BaVSn2F8(010) (P-1), film thickness 11.0 Å by vdW-DF2 → largest on-site spin moment 2.652 μ_B
Fe2BiSbO8 (Immm) by HSE12 (remark: not the ground state) → largest on-site spin moment 4.264 μ_B
CaMnF6 (C2/m), (100) surface, 11.7 Å film by vdW-DF-cx → largest on-site spin moment 2.582 μ_B
MnPd2O6 (P-31m) by PBEsol+SOC → largest on-site spin moment 2.712 μ_B, largest absolute orbital contribution to an atom's magnetic moment 0.020 μ_B